{"formula": "clean W(110) surface", "case": "reaction C2H5S* + H2 → EtSH + H* at a full inhibitor layer of ethanethiol (bound by EtSH → C2H5S* + ½ H2; 6.1 per nm²), 1.48 nm² cell", "xc": "r²SCAN+rVV10", "remark": "an unconfirmed saddle; the saddle covers only an earlier part of the step", "lower bound on the transition state's imaginary frequency [cm-1]": 353, "zero-point correction to the transition-state energy (relative to the separated reactants) [eV]": 0.12}
{"formula": "amorphous WO3 surface bearing 4.1 OH groups per square nanometer, a model of the native oxide on W metal", "case": "reaction Mo(cht)(CO)3 → C10H7MoO3* + H* (by C-H scission; Mo(cht)(CO)3 = tricarbonyl(cycloheptatriene)molybdenum), 1.46 nm² cell", "xc": "r²SCAN+rVV10", "remark": "an unconfirmed saddle; one patch of a glass that a learned potential made", "lower bound on the transition state's imaginary frequency [cm-1]": 1252}
{"formula": "wurtzite CoO(0001) with 5.7 bridging OH per nm² (a model of cobalt's native oxide), carrying the product of O-H* + Mo(NMe2)4 → O-Mo(NMe2)3* + HNMe2", "case": "reaction Mo(NMe2)3* + H2 → MoH(NMe2)2* + HNMe2, 1.40 nm² cell", "xc": "r²SCAN+rVV10", "remark": "the precursor's own reaction is doubtful; the reference surface relaxed to a lower form", "lower bound on the transition state's imaginary frequency [cm-1]": 695, "zero-point correction to the transition-state energy (relative to the separated reactants) [eV]": 0.09}
{"formula": "amorphous HfO2 with 6.7 OH/nm²", "case": "reaction O-H* + SiMe2(C2H4CF3)(NMe2) → O-SiMe2(C2H4CF3)* + HNMe2 (SiMe2(C2H4CF3)(NMe2) = (dimethylamino)dimethyl(3,3,3-trifluoropropyl)silane), 1.19 nm² cell", "xc": "r²SCAN+rVV10", "remark": "one patch of a glass that a learned potential made", "lower bound on the transition state's imaginary frequency [cm-1]": 74, "zero-point correction to the transition-state energy (relative to the separated reactants) [eV]": 0.14}
{"formula": "O-covered TiN(111) (1 ML O in the sites the next N layer would occupy), 1/3 of the O carrying H", "case": "reaction O-H* + Hf(MeCp)2Me2 → O-Hf(MeCp)2Me* + CH4 (Hf(MeCp)2Me2 = dimethylbis(methylcyclopentadienyl)hafnium), 1.62 nm² cell", "xc": "r²SCAN+rVV10", "lower bound on the transition state's imaginary frequency [cm-1]": 1025, "zero-point correction to the transition-state energy (relative to the separated reactants) [eV]": -0.07}
{"formula": "hydroxylated wurtzite ZnO(0001), with 5.6 bridging OH per nm²", "case": "reaction SiMe3(NMe2) → SiMe3* + NMe2* (SiMe3(NMe2) = (dimethylamino)trimethylsilane), 1.08 nm² cell", "xc": "r²SCAN+rVV10", "remark": "an unconfirmed saddle; the polar slab has an unscreened field; the saddle may be that of another motion", "lower bound on the transition state's imaginary frequency [cm-1]": 40}
{"formula": "amorphous RuO2 film on Ru(0001) bearing 3.8 OH/nm² (model of the native oxide on Ru)", "case": "reaction C5H7O2* + H2O → Hacac + OH* at a full inhibitor layer of acetylacetone (enol) (bound by Hacac + OH* → C5H7O2* + H2O; 2.5 per nm²), 1.57 nm² cell", "xc": "r²SCAN+rVV10", "remark": "an unconfirmed saddle; one patch of a glass that a learned potential made; the saddle covers only an earlier part of the step", "lower bound on the transition state's imaginary frequency [cm-1]": 65, "zero-point correction to the transition-state energy (relative to the separated reactants) [eV]": 0.10}
{"formula": "hydroxylated rutile SnO2(110) (4.7 terminal and 4.7 bridging OH per nm²)", "case": "reaction O-H* + MoO2Cl2 → O-MoOCl2(OH)*, 1.29 nm² cell", "xc": "r²SCAN+rVV10", "remark": "other bonds change too; sensitive to the slab's thickness", "lower bound on the transition state's imaginary frequency [cm-1]": 243}